Calculated properties

[PET-OMAD-S (machine-learned potential)] LiNaTe2Zn (I-4m2): formation energy = -0.71 eV per atom
[HSE06+D3(BJ)] F2O2U (R-3m): theoretical smallest direct gap = 4.995 eV, hole mass (harmonic mean over directions) = 4.438 m_e
[r2SCAN+rVV10] GePt3 (P63/mmc), same cell size and shape as Ni3Ge: density of states within about 0.2 eV of the Fermi level = 0.414 states/eV per atom
[evGW0@r2SCAN] C10H6B2F4N4 (C2/m), at 4 GPa: theoretical smallest direct gap = 6.633 eV
[SG4] CuPd6 (C2/m): volume = 14.1 Å³ per atom
[GGA-PBEsol] FeMnO3 (P21/m), at 8 GPa: volume = 9.6 Å³ per atom
[DD-RSH-CAM] C6H2F4O2 (P21/c), at a pressure of 1 GPa: theoretical smallest direct gap = 6.613 eV
[PET-OMat-S (machine-learned potential)] PtSe6SnTi (P-31m) (remark: doubtful: it includes the strain energy of another functional's geometry): energy relative to the P312 order = -27.98 meV/atom
[Stillinger-Weber (force field)] CdHgS4Zn2 (P1): transverse speed of sound in a polycrystal = 2.346 km/s, elastic Debye temperature = 278.3 K
[r²SCAN] stannite Cu2ZnGeSe4 (I-42m), +2% uniaxial strain along [110] (remark: doubtful: the gap is so narrow that the bands may be crossed or inverted): theoretical band gap = 0.03 eV; vs measured: unstrained Cu2ZnGeSe4 (tetragonal): band gap 1.63 eV
[TASK] Ag2SiSe3 (Cc): hole mass (harmonic mean over directions) = 0.534 m_e
[LDA] CoIn (Pm-3m): density of states within about 0.2 eV of the Fermi level = 0.698 states/eV per atom, mean Fermi velocity = 3.268 10⁵ m/s, spin polarisation near the Fermi level = 29.52 %, shear modulus (Hill average) = 56.80 GPa, Young's modulus (Hill average) = 152.8 GPa, elastic constant C11 = 197.8 GPa
[EAM (force field)] Cu9Pd2Pt (P4/mmm) (remark: without LO-TO splitting): highest zone-center phonon = 260 cm⁻¹
[PET-OMat-S (machine-learned potential)] Al4Ir5W (P4/mmm): shear modulus (Hill average) = 134.4 GPa, Young's modulus (Hill average) = 341.5 GPa, elastic constant C11 = 462.8 GPa, elastic constant C12 = 114.9 GPa, elastic constant C13 = 185.8 GPa, elastic constant C33 = 338.0 GPa
[r2SCAN+D3(BJ)] C2HgN2 (I-42d), [110], [001] shear strain component = +1.5%: hole mass (harmonic mean over directions) = 2.277 m_e, energy relative to the unstrained cell = 0.068 meV/atom, shear stress = 0.062 GPa
[rev-vdW-DF2] TiMo2S2Se4 (P3m1), -1% uniaxial strain along [1-100]: density of states within about 0.2 eV of the Fermi level = 0.274 states/eV per atom, energy relative to the unstrained cell = 1.016 meV/atom, uniaxial stress, positive in tension = -1.526 GPa
[HSE] LiCoSi2O6 (R3) (remark: doubtful): hole mass (harmonic mean over directions) = 2.295 m_e
[HSE] C3PTa4 (R-3m): theoretical band gap = 0.00 eV
[PET-OMat-S (machine-learned potential)] CrCu3Ti4 (P4/mmm) (remark: without LO-TO splitting): highest zone-center phonon = 271 cm⁻¹
[MACE-MPA-0 (machine-learned potential)] PbBeZn2Se4 (P3m1) (remark: without LO-TO splitting): highest zone-center phonon = 448 cm⁻¹
[BEEF-vdW] SmZn5 (P6/mmm): magnetic moment = 0.98 μB per atom
[PBEsol+D3(BJ)] Cl4I2K2Sn (I4/mmm): formation energy = -1.50 eV per atom
[MACE-MPA-0 (machine-learned potential)] GaRe5 (Cmmm): lowest optical phonon at the zone centre (negative if imaginary) = -30.32 cm⁻¹
[MACE-MPA-0 (machine-learned potential)] CsLi2RbTe2 (P4mm): elastic constant C44 = 8.27 GPa, Poisson's ratio (Hill average) = 0.224, longitudinal speed of sound in a polycrystal = 2.807 km/s, transverse speed of sound in a polycrystal = 1.674 km/s, elastic Debye temperature = 169.1 K